Simulation summary

GLLB-SC predicts that cesium silver bismuth chloride double perovskite (biaxially strained by -0.75% in the (001) plane) has a hole effective mass (harmonic mean over directions) of 0.493 m0.